Calculated properties

Q: What does AM05 give for Zr4CO [Pnc2]?
A: The DOS near EF (about ±0.4 eV) is 0.754 states/eV per atom.

Q: What does LDA give for monoclinic NbW3S6Te2 [Cm, no. 8]?
A: The DOS near EF (about ±0.4 eV) is 0.297 states/eV per atom.

Task: estimate the r2SCAN+D3(BJ)-ATM result for neutral v_C in a sheet of Ti2CF2 (45-atom cell).
Answer: DOS near EF (about ±0.4 eV) 0.398 states/eV per atom

Q: What does HSE give for orthorhombic Al2Co2Ni2CuAg [Cmmm, no. 65]?
A: The DOS near EF (about ±0.4 eV) is 0.323 states/eV per atom, the spin polarisation of the electronic states near the Fermi level is -4.42 % and the maximum local spin moment is 1.934 μB.

Q: What does HSE give for Mo6ScCo17 [C2]?
A: The DOS near EF (about ±0.4 eV) is 0.570 states/eV per atom.

Task: estimate the LDA result for a neutral Rh vacancy in ZrRhZnIn [F-43m] (32-atom cell).
Answer: DOS near EF (about ±0.4 eV) 0.404 states/eV per atom

Q: What does GGA-PBEsol give for Pt_Ir (next to 6 Al, 2 Ir and 3 Ta) in hexagonal TaIrAl [P-62m, no. 189] (1 in 9)?
A: The DOS near EF (about ±0.4 eV) is 0.445 states/eV per atom.

Q: What does r2SCAN+rVV10 give for Cr substituting for Cu (2-fold site) in Cu4O3 [I41/amd] (1 in 16)?
A: The DOS near EF (about ±0.4 eV) is 0.231 states/eV per atom, the spin polarisation of the electronic states near the Fermi level is -0.59 % and the total magnetic moment per cell is 11.6 μB.